optB86b-vdW predicts that a bilayer of PtSSe (S-Pt-Se from the bottom) on PtSSe (Se-Pt-S from the bottom) in AcB CaB stacking (site letters run upward through the stack, cations lowercase and anions uppercase) (remark: not checked against measurements; sensitive to the choice of valence shells) has an interlayer distance between facing atomic planes of 2.703 Å. LDA predicts that a vdW heterobilayer (top layer MgCl2, bottom layer PtSe2, 0° twist, AbC AbC stacking) (stacking written from the bottom layer up, anion sites capitalized, lattice mismatch fully accommodated by strain) (remark: not checked against measurements) has an interlayer distance between facing atomic planes of 3.012 Å, a potential step ΔV (upper minus lower vacuum) of 261.3 mV, an interlayer shear phonon frequency with the layers treated as rigid of 18.4 cm⁻¹ and an interlayer breathing mode frequency in the rigid-layer approximation of 32.4 cm⁻¹. LDA gives a parallel bilayer of GaSe-type AlSe on ZrS2 in AbC AbbA stacking (sites lettered from the bottom, anions in capitals, strained to a common lattice) (remark: not checked against measurements) an interlayer distance between facing atomic planes of 2.912 Å, a potential step ΔV (upper minus lower vacuum) of 166.4 mV, an interlayer shear phonon frequency with the layers treated as rigid of 19.8 cm⁻¹ and an interlayer breathing mode frequency in the rigid-layer approximation of 37.9 cm⁻¹. rev-vdW-DF2 gives a bilayer of GaSe-type GaInS2 (S-Ga-In-S from the bottom) on SnS2 in AbC AbbA stacking (stacking written from the bottom layer up, anion sites capitalized, lattice mismatch fully accommodated by strain) (remark: not checked against measurements) an interlayer distance between facing atomic planes of 2.963 Å, a potential step ΔV (upper minus lower vacuum) of -293.0 mV, an interlayer shear phonon frequency with the layers treated as rigid of 18.8 cm⁻¹ and an interlayer breathing mode frequency in the rigid-layer approximation of 29.6 cm⁻¹. optB86b-vdW predicts that a parallel bilayer of CdI2-type ZnBr2 on GaSe in AbbA BcA stacking (stacking written from the bottom layer up, anion sites capitalized, lattice mismatch fully accommodated by strain) (remark: not checked against measurements; sensitive to the choice of valence shells) has an interlayer distance between facing atomic planes of 3.258 Å. optB86b-vdW gives a bilayer of α-In2Se3-type Al2Se3 (fourfold side up) on α-In2Se3-type Al2Se3 (fourfold side down) in AbBcA BcAaB stacking (site letters run upward through the stack, cations lowercase and anions uppercase) (remark: not checked against measurements; sensitive to the choice of valence shells) an interlayer distance between facing atomic planes of 3.191 Å. LDA predicts that an antiparallel bilayer of H-WTe2 on PtS2 in AbC AcA stacking (stacking written from the bottom layer up, anion sites capitalized, lattice mismatch fully accommodated by strain) (remark: not checked against measurements) has an interlayer distance between facing atomic planes of 2.851 Å, a potential step ΔV (upper minus lower vacuum) of 567.7 mV, an interlayer shear phonon frequency with the layers treated as rigid of 24.4 cm⁻¹ and an interlayer breathing mode frequency in the rigid-layer approximation of 29.9 cm⁻¹. optB86b-vdW predicts that an antiparallel-oriented AlSe bilayer (GaSe-type), AbbA-BaaB (site letters run upward through the stack, cations lowercase and anions uppercase) (remark: not checked against measurements; sensitive to the choice of valence shells) has an interlayer distance between facing atomic planes of 3.304 Å. LDA gives a bilayer of ZrSSe (S-Zr-Se from the bottom) on ZrSSe (Se-Zr-S from the bottom) in AcB CbA stacking (sites lettered from the bottom, anions in capitals) (remark: not checked against measurements) an interlayer distance between facing atomic planes of 2.960 Å, an interlayer shear phonon frequency with the layers treated as rigid of 7.2 cm⁻¹ and an interlayer breathing mode frequency in the rigid-layer approximation of 33.7 cm⁻¹. r2SCAN+rVV10 predicts that monolayer AlS (GaSe type) on monolayer HfS2, antiparallel-stacked, AbC AccA (stacking written from the bottom layer up, anion sites capitalized, lattice mismatch fully accommodated by strain) (remark: not checked against measurements) has an interlayer distance between facing atomic planes of 3.136 Å, a potential step ΔV (upper minus lower vacuum) of 45.9 mV, an interlayer shear phonon frequency with the layers treated as rigid of 18.3 cm⁻¹, an interlayer breathing mode frequency in the rigid-layer approximation of 37.0 cm⁻¹ and an electron transfer between the layers (positive when the upper layer gains electrons) of -1.38 ×10¹² cm⁻². optB86b-vdW gives a bilayer of GaSe-type Ga2SSe (S-Ga-Ga-Se from the bottom) on PtSe2 in AbC AccA stacking (stacking written from the bottom layer up, anion sites capitalized, lattice mismatch fully accommodated by strain) (remark: not checked against measurements; sensitive to the choice of valence shells) an interlayer distance between facing atomic planes of 3.041 Å. rev-vdW-DF2 gives an antiparallel bilayer of GaSe-type GaTe in AbbA BaaB stacking (sites lettered from the bottom, anions in capitals) (remark: not checked against measurements; sensitive to the choice of valence shells) an interlayer distance between facing atomic planes of 3.465 Å. r2SCAN+rVV10 predicts that a Janus MoSSe homobilayer with atomic sequence Se-Mo-S-S-Mo-Se and stacking sequence AbA BcB from bottom to top (biaxially strained by +4%, stacking written from the bottom layer up, anion sites capitalized) (remark: not checked against measurements) has an interlayer distance between facing atomic planes of 3.003 Å, a potential step ΔV (upper minus lower vacuum) of -75.4 mV, an interlayer shear phonon frequency with the layers treated as rigid of 19.8 cm⁻¹, an interlayer breathing mode frequency in the rigid-layer approximation of 33.8 cm⁻¹, an energy splitting of the two highest occupied bands at K of 78 meV and an atom-averaged electrostatic potential of the upper layer minus that of the lower layer of -74.5 mV. optB86b-vdW gives a bilayer of GaSe-type GaInS2 (S-Ga-In-S from the bottom) in AbbA BccB stacking (site letters run upward through the stack, cations lowercase and anions uppercase) (remark: not checked against measurements) an interlayer distance between facing atomic planes of 3.018 Å, a potential step ΔV (upper minus lower vacuum) of -680.5 mV, an interlayer shear phonon frequency with the layers treated as rigid of 15.9 cm⁻¹ and an interlayer breathing mode frequency in the rigid-layer approximation of 28.2 cm⁻¹. optB86b-vdW gives a bilayer of PtSSe (S-Pt-Se from the bottom) on HfS2 in AbC AcB stacking (stacking written from the bottom layer up, anion sites capitalized, lattice mismatch fully accommodated by strain) (remark: not checked against measurements; sensitive to the choice of valence shells) an interlayer distance between facing atomic planes of 2.942 Å. rev-vdW-DF2 gives a bilayer of WSiGeN4 (N-Si-N-W-N-Ge-N from the bottom) in AbBcBbA BcCaCcB stacking (site letters run upward through the stack, cations lowercase and anions uppercase) (remark: not checked against measurements) an interlayer distance between facing atomic planes of 2.958 Å, a potential step ΔV (upper minus lower vacuum) of -903.7 mV, an interlayer shear phonon frequency with the layers treated as rigid of 13.6 cm⁻¹ and an interlayer breathing mode frequency in the rigid-layer approximation of 25.4 cm⁻¹.